Calculated properties

formula & method & remark & result \\
\hline
one Cu atom adsorbed on two Pt monolayers grown pseudomorphically on Ru(0001) & transition-state theory on RPBE with r2SCAN+rVV10's prefactor & not checked against measurements; the added element's arrangement is assumed & site-to-site jump frequency per path along the easiest direction at 25 °C 1.2e+10 s⁻¹; site-to-site jump frequency per path along the easiest direction at 100 °C 3.5e+10 s⁻¹; site-to-site jump frequency per path along the easiest direction at 250 °C 1.2e+11 s⁻¹ \\
lone Cu adatom on the Co-alloyed Ta(110) surface, with Co in 25% of top-layer sites & transition-state theory on RPBE with PBEsol's prefactor & not checked against measurements; the slab's magnetism may be an artefact; the added element's arrangement is assumed & site-to-site jump frequency per path along the easiest direction at 25 °C 22000 s⁻¹; site-to-site jump frequency per path along the easiest direction at 100 °C 920000 s⁻¹; site-to-site jump frequency per path along the easiest direction at 250 °C 6.3e+07 s⁻¹; site-to-site jump frequency per path along the easiest direction at 400 °C 6.6e+08 s⁻¹ \\
lone Cu adatom on the Pb-alloyed Mo(110) surface, with Pb in 25% of top-layer sites & transition-state theory on RPBE with r2SCAN+rVV10's prefactor & not checked against measurements; the added element's arrangement is assumed & site-to-site jump frequency per path along the easiest direction at 25 °C 220 s⁻¹; site-to-site jump frequency per path along the easiest direction at 100 °C 29000 s⁻¹; site-to-site jump frequency per path along the easiest direction at 250 °C 7.3e+06 s⁻¹; site-to-site jump frequency per path along the easiest direction at 400 °C 1.6e+08 s⁻¹ \\
lone Ru adatom on the Sb-alloyed Cu(111) surface, with Sb in 25% of top-layer sites & transition-state theory on RPBE with r2SCAN+rVV10's prefactor & not checked against measurements; the adatom is metastable, as it's lower once it enters or rearranges the surface; the added element's arrangement is assumed & site-to-site jump frequency per path along the easiest direction at 25 °C 1.6e+06 s⁻¹; site-to-site jump frequency per path along the easiest direction at 100 °C 2.8e+07 s⁻¹; site-to-site jump frequency per path along the easiest direction at 250 °C 7.3e+08 s⁻¹; site-to-site jump frequency per path along the easiest direction at 400 °C 4.4e+09 s⁻¹ \\
isolated W adatom on W(110) with 0.25 ML of Ru substituted into the surface layer & transition-state theory on RPBE with r2SCAN+rVV10's prefactor & not checked against measurements; the added element's arrangement is assumed & site-to-site jump frequency per path along the easiest direction at 25 °C 1.9e-08 s⁻¹; site-to-site jump frequency per path along the easiest direction at 100 °C 0.00021 s⁻¹; site-to-site jump frequency per path along the easiest direction at 250 °C 8.1 s⁻¹; site-to-site jump frequency per path along the easiest direction at 400 °C 2900 s⁻¹ \\